With rev-vdW-DF2, we obtain for SiH3N(CH3)2* → N(CH3)2* + SiH3* on MnP-type RhSi(011) (axes b < a < c), Si termination, 12.6 Si per nm² precoverage (1.58 nm² surface supercell) (remark: the surface itself rearranges; the search may have missed a lower arrangement of the layer; DFT didn't follow the whole path) a r(N···Si) of the scissile bond in the transition structure of 2.55 Å, a modulus of the imaginary harmonic frequency of the transition structure on a rigid slab of 91 cm^-1, a net atomic Bader charges summed over the adsorbate in the transition state of -0.52 e and a zero-point vibrational energy correction to the forward reaction barrier of -0.05 eV.